Computed values

NpSeO5, scandium substituting for neptunium in a sheet, 1 out of 4 by PBEsol+U+SOC -> electron affinity (EA) 6.17 eV
trigonal CsAgSnCl6(11-20) slab (space group P312), 10.2 Å thick film by LDA -> electron affinity (EA) 5.19 eV
MgZnO2 (space group Pmma), (100) surface, 19.1 Å film by vdW-DF2 -> electron affinity (EA) 3.22 eV
rhombohedral HfZr2S3Se3 (space group R3), free-standing 2D crystal, number of layers: 3 by r2SCAN+D3(BJ) (remark: doubtful) -> electron affinity (EA) 5.25 eV
trigonal MgZn2P2(11-20) slab (space group P-3m1), 9.8 Å thick film by HSE06 -> electron affinity (EA) 3.67 eV
rhombohedral KClF6(11-20) slab (space group R-3), 7.5 Å thick film by r²SCAN -> electron affinity (EA) 5.08 eV
MgSn3O4, neutral missing magnesium atom in a sheet, supercell size: 32 atoms by LDA (remark: doubtful) -> electron affinity (EA) 4.87 eV
monoclinic La2Ti2O7(110) slab (space group C2/m), 5.8 Å thick film by r2SCAN+rVV10 -> electron affinity (EA) 2.12 eV
tetragonal CaMgGe(100) slab (space group P4/nmm), 13.1 Å thick film by HSE06 -> electron affinity (EA) 2.98 eV
Sn2Ge3Se2Te3 (space group R3m), (11-20) surface, 6.3 Å film by SCAN -> electron affinity (EA) 4.29 eV
CsHg2InSe4 (space group I222), (100) surface, 13.7 Å film by r²SCAN -> electron affinity (EA) 3.48 eV
tetragonal Mg2AgAlS4(100) slab (space group I-42m), 14.2 Å thick film by LDA -> electron affinity (EA) 5.07 eV
orthorhombic Cd2SeTe(010) slab (space group Pmc21), 7.7 Å thick film by HSE12s+SOC -> electron affinity (EA) 3.99 eV
TeSe2, free-standing 2D crystal by HSE06 -> electron affinity (EA) 3.55 eV
orthorhombic WSTe (space group Imm2), free-standing 2D crystal, number of layers: 2 by rVV10 -> electron affinity (EA) 3.91 eV
ferroelectric orthorhombic ZrO2(110) slab, 3.6 Å thick film by r²SCAN -> electron affinity (EA) 2.19 eV; vs experiment: ZrO2 (phase not stated): electron affinity 2.5 eV
AcHO2 (space group P21), (100) surface, 17.0 Å film by rMGGAC -> electron affinity (EA) 0.76 eV
YAl3O6 (space group C2/c), (001) surface, 10.2 Å film by LDA -> electron affinity (EA) 2.83 eV
NaFeGe2O6 (space group C2/c), (001) surface, 5.3 Å film by GGA-PBEsol (remark: not the ground state) -> electron affinity (EA) 5.96 eV
monoclinic InAl3P4(010) slab (space group Cm), 3.9 Å thick film by GGA-PBEsol -> electron affinity (EA) 3.80 eV
chalcopyrite ZnSnN2(110) slab, 10.0 Å thick film by r²SCAN -> electron affinity (EA) 4.90 eV
monoclinic LaHS2(110) slab (space group P21/m), 10.1 Å thick film by HSEsol -> electron affinity (EA) 1.33 eV
K5AuCl4 (space group C2/m), (010) surface, 4.4 Å film by r2SCAN+rVV10 -> electron affinity (EA) 1.10 eV
FrTlCl3, (110) slab, thickness ≈ 8 Å, Br substituted for the outermost Cl by HSE06 -> electron affinity (EA) 4.44 eV
rhombohedral Cd2Hg2STe3(11-20) slab (space group R3m), 11.2 Å thick film by PBEsol+D3(BJ) -> electron affinity (EA) 4.26 eV
rhombohedral Hg2Zn3Se4Te(010) slab (space group R3m), 6.3 Å thick film by HSE06 -> electron affinity (EA) 3.99 eV
SnMoO4 (space group I41md), (110) surface, 4.7 Å film by r²SCAN (remark: not the ground state) -> electron affinity (EA) 3.85 eV
Cs2PtF4Cl2 (space group I4/mmm), (100) surface, 7.0 Å film by HSE12 -> electron affinity (EA) 3.81 eV
monoclinic AsP3 (space group Pm), free-standing 2D crystal, number of layers: 2 by LDA (remark: doubtful) -> electron affinity (EA) 4.19 eV
monoclinic Al2Se5 (space group C2/m), free-standing 2D crystal, layer number N = 1 by TASK -> electron affinity (EA) 3.46 eV
orthorhombic Ag2SeO4(001) slab (space group Fddd), 9.4 Å thick film by HSE06 -> electron affinity (EA) 4.83 eV
monoclinic WO2Cl2 (space group Cc), free-standing 2D crystal, number of layers: 3 by LDA -> electron affinity (EA) 6.07 eV